Q: What does r²SCAN give for AgPd3Se6 (R3)?
A: The E<sub>f</sub> is -0.21 eV per atom.